Calculated properties

Crystal & Symmetry & System & Method & Remark & max. power factor/τ (T = 300 K) [×10¹⁰ W/(m K² s)] & max. power factor/τ (T = 600 K) [×10¹⁰ W/(m K² s)] & max. power factor/τ (T = 900 K) [×10¹⁰ W/(m K² s)] \\
\hline
ZnSb2F12 & P-1 & holes & r2SCAN+SOC & The holes are so heavy that they may hop rather than move in bands, which the calculation assumes & 9.3 & 8.8 & 7.9 \\